We ran ωB97X-D3(BJ) on gaseous Hf(SiF2I)I3 and found that its dipole moment μ is 0.57 D.
When an O atom (bonded to 1 In, 1 Ga and 2 Zn at 1.94 to 2.20 Å) in amorphous oxide with a metal composition of In:Ga:Zn = 1:3:6 (quenched, defect-free, sample ID 8) is calculated with DFT-r2SCAN (remark: such values missed their lab check; a learned potential made the glass), the C_Q (e²qQ/h) of ¹⁷O is 1.98 MHz and the asymmetry parameter η of the electric field gradient tensor is 0.42.
When the reaction HCOOH* → HCO* + OH* on Ru(10-15) precovered with 1.8 (EtCp) per nm² (1.69 nm² cell) is calculated with RPBE//rev-vdW-DF2 (remark: not checked against measurements; an adsorbed state may be short-lived), the energy change of the surface reaction, each species adsorbed on its own is -0.63 eV.
We ran rev-vdW-DF2//r2SCAN+rVV10 on the reaction O-Al(NMe2)2* + NH3 → O-Al(NH2)(NMe2)* + HNMe2 (co-reactant's ligand exchange; following O-H* + Al(NMe2)3 → O-Al(NMe2)2* + HNMe2; the grafted Al is bonded to one O and one OH of the surface) on α-cristobalite SiO<sub>2</sub>(101) surface with 4.9 single silanol groups/nm² (1.63 nm² supercell) (remark: r2SCAN+rVV10 missed its lab check on barriers; a higher saddle may lie on the way; the saddle covers only a later part of the step) and found that its reaction barrier with respect to the adsorbed initial state is -0.01 eV and its ΔE‡ relative to separated reactants is -0.86 eV.
When C on the Si site complexed with interstitial H (C<sub>Si</sub>–H<sub>i</sub>) in 3C-silicon carbide (3C polytype, charge 0, spin 1/2, about C3v symmetry, nucleus: Si with 4 C at 1.87 to 1.95 Å, 3.06 Å from the atom with the most spin, mean of 6 alike) is calculated with r2SCAN on HSE06 geometries, the Voronoi spin population of the atom is 0.017 electrons.
We ran HISS on a Ca substitutional on Hf complexed with interstitial F (Ca<sub>Hf</sub>–F<sub>i</sub>) in monoclinic hafnia (space group P2<sub>1</sub>/c, monoclinic) (total spin moment of 1 μB in the -2 charge state and 0 μB in the -3 charge state, with a metastable structure in the -2 charge state) (remark: one charge is never the lowest (negative U)) and found that its configuration-coordinate difference ΔQ between the q = -2 and q = -3 equilibrium geometries is 3.56 amu^½ Å and its largest shift in atomic position between the relaxed -2 and -3 charge states is 0.24 Å.
We ran DFT-r2SCAN on a free-standing [111] nanowire (d = 0.63 nm) of triniobium aluminide (Nb<sub>3</sub>Al) (space group Pm-3n, cubic) (Al<sub>4</sub>Nb<sub>12</sub> per period, 16 atoms in total) (remark: not checked against measurements; partly reconstructed from the ideal cut; magnetic here, unlike the bulk, perhaps spuriously) and found that its energy per atom relative to the bulk crystal at 0 K is 1.687 eV per atom and its energy relative to bulk, normalised to the nominal surface area (T = 0 K) is 2.42 J/m².
We ran G0W0@ωB97X-D3(BJ)//ωB97X-D3(BJ) on gaseous B(NMe3) (name: (trimethylamine)boron) (remark: not checked against measurements) and found that its E<sub>B</sub> of occupied level 1 (numbered from the HOMO, degenerate levels grouped) is 5.5 eV, its E<sub>B</sub> of occupied level 2 (numbered from the HOMO, degenerate levels grouped) is 7.6 eV, its E<sub>B</sub> of occupied level 3 (numbered from the HOMO, degenerate levels grouped) is 8.6 eV, its E<sub>B</sub> of occupied level 4 (numbered from the HOMO, degenerate levels grouped) is 13.2 eV, its E<sub>B</sub> of occupied level 5 (numbered from the HOMO, degenerate levels grouped) is 13.5 eV and its E<sub>B</sub> of occupied level 6 (numbered from the HOMO, degenerate levels grouped) is 14.1 eV.
When a C atom (in C5H12AlO; bonded to H, O and 2 C) of reacted AlMe2(OiPr) (split into C5H12AlO (on Ta) and H (on Ta)) on clean (110) surface of tantalum (surface coverage 0.81 nm⁻²) is calculated with PBEsol ΔSCF on r2SCAN+rVV10 geometries (remark: its lab check passed, but had no case like this; other products may be lower), the C 1s core-level binding energy (CLBE, Fermi-level reference, aligned to one measured peak) is 286.69 eV.
When the aqueous equilibrium [Y(C2H4NO2)(H2O)6]²⁺ + C2H4NO2⁻ ⇌ [Y(C2H4NO2)2(H2O)4]⁺ + 2 H2O (ligand, in any protonation state: glycinate) is calculated with ωB97M-V/C-PCM//B3LYP-D4 with no outer waters (remark: the same calculation in ωB97M-V/SMD missed its lab check), the log₁₀ K<sub>bind</sub> (25 °C) is 15.4.
We ran r2SCAN+rVV10 on a threefold-coordinated Si with two Si and one O neighbours and a dangling bond, near the SiO<sub>2</sub>/Si(001) interface (model 3) (0.7 Å into the Si from interface 2, total charge 0, reaction: Si-H + HF → Si-F + H2) (remark: one path at one site in one model; an end point may not be fully relaxed; not checked against measurements) and found that its initial-state energy relative to the isolated neutral passivated site and gas-phase HF is -0.17 eV, its energy at the top of the reaction barrier, taking the isolated uncharged passivated site plus HF in vacuum as zero is 1.05 eV and its ΔE<sub>rxn</sub> (separated reactants → separated products) is -1.20 eV.
We ran RPBE on TiO2 (space group I41/amd) (anatase structure, in shear on (001) along [010], other stresses relaxed) (remark: not checked against measurements; in r2SCAN an instability sets in before the peak) and found that its engineering shear strain γ at the ideal shear strength is 19.2 %.
When a Sc substitutional on Ce complexed with an O vacancy (Sc<sub>Ce</sub>–V<sub>O</sub>) in ceria (cerium dioxide) (q = +1) is calculated with DFT-r2SCAN, the Bader atomic charge at a single Ce site (distance to defect centre: 4.7 Å) is 2.39 e, the Bader atomic charge at a single Ce site (distance to defect centre: 4.8 Å) is 2.39 e, the mean Bader charge per atom for 3 Ce atoms lying 4.9 Å from the defect center is 2.39 e, the Bader atomic charge at a single Ce site (distance to defect centre: 5.6 Å) is 2.39 e and the Bader atomic charge at a single Ce site (distance to defect centre: 5.7 Å) is 2.39 e.
When the reaction BHOC(CH3)(CHC(CH3)(O))* → acac* + BH* on Ir(100) (acac: acetylacetonate) is calculated with optB88-vdW//rev-vdW-DF2 (remark: the same calculation in rev-vdW-DF2 missed its lab check), the transition-state energy relative to the adsorbed reactant is 0.76 eV.
When Te on P's site next to a vacancy of Ga in zinc-blende GaP (space group F-43m) (charge +1, spin 3/2, about C3v symmetry, nucleus: P with 4 Ga at 2.36 to 2.37 Å, 3.79 Å from the atom with the most spin, mean of 3 alike) is calculated with r2SCAN on HSE06 geometries (remark: the ground state is unsure), the Voronoi spin population of the atom is 0.051 electrons.
We ran PBEsol at r2SCAN's lattice on a vacancy of B next to interstitial H in cubic BAs (space group F-43m) (charge 0, C3v symmetry, local vibrational mode: the highest of 2, mainly a stretch of As-H) and found that its harmonic mode frequency ω (64-site supercell, Brillouin zone sampled at one point) is 1945 1/cm.
When gaseous AlMe2(AsH3)⁻ (singlet, in loosely held pieces, anion of: (arsine)dimethylaluminium) is calculated with ωB97X-D3(BJ), the E<sub>ZPE</sub> is 2.474 eV.
When the aqueous-phase hydrolysis of the Zn-Te linkage by water in the Zn(OH)(H<sub>2</sub>O)<sub>2</sub>-TeH cluster representing ZnTe (+3 explicit H2O, pure H2O, hydrolysis) is calculated with r2SCAN-D4/SMD//B3LYP-D4 (remark: this method missed its lab check; the vibrations don't confirm a saddle; the metal has fewer neighbors than in many solids, so may react far more easily than its film; the metal may hold too few waters; ωB97M-V's barriers on metals are below measured ones), the ΔG‡(25 °C, largest rise from reactants or any earlier minimum) is 50.8 kJ mol⁻¹ and the common logarithm of the transition-state theory (TST) rate per bond per second in pure water at 25 °C is 3.9.
When the band of the antisymmetric Hf-Cl stretch of Cl bonded to Hf (mixed with the motion of the slab's own bonds; 2 modes per cell) at the reacting site after the step O-H* + HfCl4 → O-HfCl3* + HCl on Si<sub>0.5</sub>Ge<sub>0.5</sub>(100) with OH on the Si atom and H on the Ge atom of every dimer, alternating sides along the row (cell area 1.2 nm²) is calculated with r2SCAN+rVV10 (remark: one random arrangement of the alloy; the product may have lower forms; less sure, as it couples to atoms that were held), the proportion of the band due to the named motion is 77 %.
When a Ga atom (bonded to 4 O; 3.56 Å from the defect) at an O vacancy with one H 2.6 Å away (charge -1; as H on metal; the missing O was bonded to 3 Ga; the metals nearest to the vacant site are Ga at 1.4 Å, Ga at 1.6 Å, Ga at 2.2 Å, Ga at 3.4 Å and Zn at 3.4 Å) in Ga-Zn-O in the amorphous phase (Ga:Zn at. ratio 2:1) is calculated with HSE06 on r2SCAN geometries (remark: such values missed their lab check; a learned potential made the glass; metals trap two of the electrons), the ⁷¹Ga quadrupole coupling constant (C_Q) is -9.3 MHz.
When gaseous As4 (name: tetraarsenic) is calculated with binary-encounter-Bethe (BEB) theory on G0W0 levels//ωB97X-D3(BJ) (remark: not checked against measurements), the total electron impact ionisation cross-section at 70 eV is 17.2 Å², the total electron impact ionisation cross-section at 100 eV is 15.4 Å², the total electron impact ionisation cross-section at 200 eV is 10.9 Å², the total electron impact ionisation cross-section at 500 eV is 5.85 Å² and the total electron impact ionisation cross-section at 1000 eV is 3.42 Å².
We ran binary-encounter-Bethe (BEB) theory on G0W0 levels//ωB97X-D3(BJ) on gaseous WMe3 (name: trimethyltungsten) (remark: not checked against measurements) and found that its total electron impact ionisation cross-section at 50 eV is 17.0 Å², its total electron impact ionisation cross-section at 70 eV is 17.4 Å², its total electron impact ionisation cross-section at 100 eV is 16.5 Å², its total electron impact ionisation cross-section at 200 eV is 12.7 Å², its total electron impact ionisation cross-section at 500 eV is 7.31 Å² and its total electron impact ionisation cross-section at 1000 eV is 4.39 Å².
When S segregated to the coincidence interface between Ru(0001) and Si-terminated 3C-SiC(111) (ground-state solute site, one solute per 0.76 nm² of interface, lattice-matched at 4:3 surface cells with a 30° twist, SiC strained by 1.4% and 1.4%) is calculated with DFT-r2SCAN (remark: an idealized interface, with no sites tried inside the SiC), the d<sub>min</sub>(S-Ru) at the S solute is 2.45 Å, the d<sub>min</sub>(S-C) at the S solute is 3.20 Å, the d<sub>min</sub>(S-Si) at the S solute is 3.24 Å, the Bader charge on the S solute atom is -0.56 e and the V<sub>Vor</sub>(S solute) is 14.1 Å^3.
When an O atom (bonded to 2 In and 2 Zn at 1.91 to 2.26 Å) in amorphous In-Zn oxide (In:Zn = 2:1) (defect-free, quenched sample 5) is calculated with HSE06 on r2SCAN geometries (remark: such values missed their lab check; a learned potential made the glass), the C_Q (e²qQ/h) of ¹⁷O is -2.14 MHz.